DFT results

ωB97M-V/SMD//B3LYP-D4 run on aqueous SnF3-OSn(OH)3 + H3PO4 reaction (Sn–O cleavage, SnO2 cluster model), explicit solvation by 3 further H2O, 1 mol dm⁻³ etchant, mechanism in which the metal first coordinates the new ligand (remark: this method missed its lab check; rough, as its top isn't a saddle; the metal has fewer neighbors than in many solids, so may react far more easily than its film; the metal may hold too few waters; ωB97M-V's barriers on metals are below measured ones; forms with a further bridge, which can be much lower, were left out) finished: Gibbs energy barrier at 25 °C (largest rise from the reactants or any minimum reached first) = 72.4 kJ/mol, log10 of the Eyring rate per bond in s⁻¹ (25 °C, 1 mol/L of etchant) = 0.1
LC-ωPBE-D3(BJ)/SMD//B3LYP-D4 run on HF-induced Si–H bond breaking in the SiGe model cluster SiH(GeH3)(OH)–H in water, associative pathway, 3 additional explicit waters, etchant concentration 1 mol/L (remark: this method missed its lab check) finished: Gibbs energy barrier at 25 °C (largest rise from the reactants or any minimum reached first) = 70.3 kJ/mol, log10 of the Eyring rate per bond in s⁻¹ (25 °C, 1 mol/L of etchant) = 0.5
LC-ωPBE-D3(BJ)/SMD//B3LYP-D4 run on aqueous ScF2(H2O)-NHSc(OH)2(H2O) + H3PO4 reaction (Sc–N cleavage, ScN cluster model), explicit solvation by 3 further H2O, 1 mol dm⁻³ etchant, mechanism in which the metal first coordinates the new ligand (remark: this method missed its lab check; the metal has fewer neighbors than in many solids, so may react far more easily than its film; the metal may hold too few waters; ωB97M-V's barriers on metals are below measured ones; forms with a further bridge, which can be much lower, were left out) finished: Gibbs energy barrier at 25 °C (largest rise from the reactants or any minimum reached first, even off the path) = 60.1 kJ/mol, log10 of the Eyring rate per bond in s⁻¹ (25 °C, 1 mol/L of etchant) = 2.3
ωB97M-V/SMD//B3LYP-D4 run on water attack on cluster-modeled GeS2 (GeH2(OH)-SGeH3) with Ge-S bond rupture in aqueous solution, microsolvated by 3 additional waters, in pure water, associative channel, not the lowest located (remark: this method missed its lab check; rough, as a constrained structure stands in for a saddle) finished: Gibbs energy barrier at 25 °C (largest rise from the reactants or any minimum reached first) = 95.1 kJ/mol